According to HSE06 ΔSCF, an O atom (bonded to 2 Si at 1.58 to 1.60 Å with an angle of 164°; 5.9 Å into the amorphous SiO2 from the interface) in a stack of a-HfO2-coated a-SiO2 (model structure 2) (remark: atoms' shifts narrowly missed their lab check; one small model of the interface; includes this model's interface dipole) has an EB − ⟨EB⟩ for O 1s (average taken inside the amorphous HfO2) of 1.89 eV.
According to r2SCAN+rVV10, CF2 adsorbed on Si0.5Ge0.5(100) with OH on the Si and H on the Ge of each dimer, on alternate sides of the row (intact molecule, surface coverage 0.82 nm^-2) (remark: not checked against measurements; one random arrangement of the alloy; at best metastable, as a reacted form is lower in r2SCAN+rVV10) has an adsorption energy (negative if bound) of -0.56 eV.
According to RPBE on rescaled rev-vdW-DF2 geometries, Cu_Al in RhAl(110) (Al/Rh-terminated, site depth 2.2 Å) (remark: the same calculation in rev-vdW-DF2 missed its lab check on pure metals; run without spin, though it may be magnetic) has a substitution energy of Cu for Al relative to bulk Cu and bulk Al of 1.96 eV and an energy of the impurity at this site relative to the same kind of site 4.3 Å deep (negative means more stable here) of 0.19 eV.
According to r2SCAN ΔSCF, a Zn atom (neighbours O at 1.90, 1.99 and 2.09 Å; H at 1.65 Å; nearest metal Zn at 2.77 Å; 1.65 Å from the defect) at an O vacancy holding one H (charge +1; as H on metal; the missing O was bonded to 1 In, 1 Ga and 2 Zn; nearest metals Zn at 2.0 Å, Zn at 2.0 Å, In at 2.5 Å, Ga at 2.9 Å and Ga at 3.2 Å) in a-InGaZnO (In:Ga:Zn = 3:1:2) (remark: not checked against measurements; a learned potential made the glass; without the cell's charged background, about 0.2 eV higher per unit of positive charge) has a Zn 2p core-level binding energy shift relative to the Zn average in the defect-free film of 0.22 eV.